Simulation summary

We ran transition-state theory on ωB97M-V//r²SCAN+rVV10 on the reaction O-[C3H9Si]* + Ru(EtCp)(dmpd) → O-Ru(EtCp)* + [C3H9Si]dmpd (Ru(EtCp)(dmpd) = (2,4-dimethylpentadienyl)(ethylcyclopentadienyl)ruthenium) at a full inhibitor layer of (dimethylamino)trimethylsilane (bound by SiMe3(NMe2) + H* → SiC3H9* + C2H7N; 2.8 per nm²), less one molecule per cell, on a-SiO2 (4.1 OH/nm²) (A = 1.45 nm², P = 10 Pa) (remark: not checked against measurements; a higher saddle may lie on the way; from a constrained structure, not a true saddle; one patch of a glass that a learned potential made; the separated products may be too high; the slab has a lower form; with estimated vibrations) and found that its lg(r_net / s⁻¹) per site, competing pathways excluded, T = 150 °C is -31.4, its lg(r_net / s⁻¹) per site, competing pathways excluded, T = 250 °C is -24.9 and its lg(r_net / s⁻¹) per site, competing pathways excluded, T = 350 °C is -20.5.
We ran transition-state theory on rev-vdW-DF2//r²SCAN+rVV10 on the reaction C3H7ClSi* → C3H7* + ClSi* at a full inhibitor layer of trichloro(propyl)silane (bound by Si(nPr)Cl3 → SiC3H7Cl* + 2 Cl*; 1.3 per nm²) on clean Ru(0001) surface (slab cell with a surface area of 1.57 nm²) (remark: r2SCAN+rVV10 missed its lab check on layers' densities and losses; a higher saddle may lie on the way; an unconfirmed saddle; the product can fall back, so it assumes a further step that takes 1 s; the products may lie far above their lowest places; with estimated vibrations) and found that its lg(r_net / s⁻¹) per site, competing pathways excluded, T = 150 °C is -2.8, its lg(r_net / s⁻¹) per site, competing pathways excluded, T = 250 °C is -2.2, its lg(r_net / s⁻¹) per site, competing pathways excluded, T = 350 °C is -1.9 and its lg(r_net / s⁻¹) per site, competing pathways excluded, T = 450 °C is -1.6.
When the reaction O-H* + HfCp(NMe2)3 → O-Hf(NMe2)3* + CpH (HfCp(NMe2)3 = (cyclopentadienyl)tris(dimethylamido)hafnium) on a-HfO2 (6.7 OH/nm²) (A = 1.19 nm², P = 10 Pa) is calculated with transition-state theory on ωB97M-V//r²SCAN+rVV10 (remark: r2SCAN+rVV10 missed its lab check on sticking probabilities; a higher saddle may lie on the way; crowded by its periodic images; includes a rearrangement of the surface; one patch of a glass that a learned potential made; other bonds change too; with estimated vibrations), the lg(r_net / s⁻¹) per site, competing pathways excluded, T = 150 °C is -5.0, the lg(r_net / s⁻¹) per site, competing pathways excluded, T = 250 °C is -4.0, the lg(r_net / s⁻¹) per site, competing pathways excluded, T = 350 °C is -4.5 and the lg(r_net / s⁻¹) per site, competing pathways excluded, T = 450 °C is -4.9.
When the reaction [O]* + Mo(CO)6 → [O]Mo(CO)5* + CO at a full inhibitor layer of CF3COOH (bound by CF3COOH → C2OF3* + O* + ½ H2; 3.9 per nm²), less one molecule per cell, on clean Mo(110) surface (A = 1.54 nm², P = 10 Pa) is calculated with transition-state theory on rev-vdW-DF2//r²SCAN+rVV10 (remark: not checked against measurements; no saddle was found; the products lie above the transition state; with estimated vibrations), the lg(r_net / s⁻¹) per site, competing pathways excluded, T = 150 °C is -7.0, the lg(r_net / s⁻¹) per site, competing pathways excluded, T = 250 °C is -5.4 and the lg(r_net / s⁻¹) per site, competing pathways excluded, T = 350 °C is -4.8.
When the reaction Si(nPr)Cl3 → SiC3H7Cl2* + Cl* (Si(nPr)Cl3 = trichloro(propyl)silane) on a-Al2O3 (7.2 OH/nm²) (A = 1.11 nm², P = 10 Pa) is calculated with transition-state theory on ωB97M-V//r²SCAN+rVV10 (remark: r2SCAN+rVV10 missed its lab check on sticking probabilities; includes a surface proton's move; one patch of a glass that a learned potential made; other bonds change too; the product can fall back, so it assumes a further step that takes 1 s; the slab has a lower form; with estimated vibrations), the lg(r_net / s⁻¹) per site, competing pathways excluded, T = 150 °C is 2.4, the lg(r_net / s⁻¹) per site, competing pathways excluded, T = 250 °C is 0.1, the lg(r_net / s⁻¹) per site, competing pathways excluded, T = 350 °C is -2.3 and the lg(r_net / s⁻¹) per site, competing pathways excluded, T = 450 °C is -4.1.
When the reaction MoO2(acac)2 → C10H13MoO6* + H* (by C-H scission; MoO2(acac)2 = bis(acetylacetonato)dioxomolybdenum) at a full inhibitor layer of aniline (bound by aniline → C6H6N* + ½ H2; 2.0 per nm²), less one molecule per cell, on clean W(110) surface (A = 1.48 nm², P = 10 Pa) is calculated with transition-state theory on r²SCAN+rVV10 (remark: not checked against measurements; with estimated vibrations), the lg(r_net / s⁻¹) per site, competing pathways excluded, T = 150 °C is 4.2, the lg(r_net / s⁻¹) per site, competing pathways excluded, T = 250 °C is 4.1 and the lg(r_net / s⁻¹) per site, competing pathways excluded, T = 350 °C is 4.1.
We ran transition-state theory on optB88-vdW//r²SCAN+rVV10 on the reaction O-[C4H12NSi]* + Ru(EtCp)2 → O-Ru(EtCp)* + [C4H12NSi]EtCp (Ru(EtCp)2 = bis(ethylcyclopentadienyl)ruthenium) at a full inhibitor layer of bis(dimethylamino)dimethylsilane (bound by SiMe2(NMe2)2 + H* → SiC4H12N* + C2H7N; 2.0 per nm²), less one molecule per cell, on β-Si3N4(0001) with surface group densities of 6.0 nm⁻² (OH) and 6.0 nm⁻² (NH) (A = 1.50 nm², P = 10 Pa) (remark: not checked against measurements; from a constrained structure, not a true saddle; the final products' energy is unknown; the slab has a lower form; with estimated vibrations) and found that its lg(r_net / s⁻¹) per site, competing pathways excluded, T = 150 °C is -60.3, its lg(r_net / s⁻¹) per site, competing pathways excluded, T = 250 °C is -47.8 and its lg(r_net / s⁻¹) per site, competing pathways excluded, T = 350 °C is -40.3.
We ran transition-state theory on optB88-vdW//r²SCAN+rVV10 on the reaction [C6H5N]H* + Ru(EtCp)2 → [C6H5N]Ru(EtCp)* + EtCpH (Ru(EtCp)2 = bis(ethylcyclopentadienyl)ruthenium) at a full inhibitor layer of aniline (bound by aniline + OH* → C6H6N* + H2O; 2.7 per nm²), less one molecule per cell, on a-TiO2 (4.1 OH/nm²) (A = 1.46 nm², P = 10 Pa) (remark: not checked against measurements; an unconfirmed saddle; one patch of a glass that a learned potential made; the separated products may be too high; with estimated vibrations) and found that its lg(r_net / s⁻¹) per site, competing pathways excluded, T = 150 °C is -11.4, its lg(r_net / s⁻¹) per site, competing pathways excluded, T = 250 °C is -8.2 and its lg(r_net / s⁻¹) per site, competing pathways excluded, T = 350 °C is -6.9.
When the reaction Ru(tmm)(CO)3 → Ru(tmm)(CO)2* + CO* (Ru(tmm)(CO)3 = tricarbonyl(trimethylenemethane)ruthenium) at a full inhibitor layer of pyrrole (bound by pyrrole → C4H4N* + ½ H2; 3.9 per nm²) on TiN(100) (clean surface) (A = 1.78 nm², P = 10 Pa) is calculated with transition-state theory on rev-vdW-DF2//r²SCAN+rVV10 (remark: not checked against measurements; from a constrained structure, not a true saddle; its electronic state is in doubt; the inhibitors move aside, over an unknown barrier; the product can fall back, so it assumes a further step that takes 1 s; with estimated vibrations), the lg(r_net / s⁻¹) per site, competing pathways excluded, T = 150 °C is -22.8, the lg(r_net / s⁻¹) per site, competing pathways excluded, T = 250 °C is -21.1 and the lg(r_net / s⁻¹) per site, competing pathways excluded, T = 350 °C is -19.9.
When the reaction HfCp(NMe2)3 → C11H22HfN3* + H* (by C-H scission; HfCp(NMe2)3 = (cyclopentadienyl)tris(dimethylamido)hafnium) at a full inhibitor layer of 1,2,4-triazole (bound by triazole → C2H2N3* + ½ H2; 5.4 per nm²), less one molecule per cell, on clean Cu(111) surface (A = 1.48 nm², P = 10 Pa) is calculated with transition-state theory on rev-vdW-DF2//r²SCAN+rVV10 (remark: not checked against measurements; assumes that the H is carried off; the inhibitors move aside, over an unknown barrier; with estimated vibrations), the lg(r_net / s⁻¹) per site, competing pathways excluded, T = 150 °C is 2.6, the lg(r_net / s⁻¹) per site, competing pathways excluded, T = 250 °C is 1.6 and the lg(r_net / s⁻¹) per site, competing pathways excluded, T = 350 °C is 1.0.